First-principles data

Formula & Space group & Method & Remark & me* [m_e] \\
\hline
Mg2PbSnS4 & P2/m, monoclinic & PBEsol & doubtful & 0.30 \\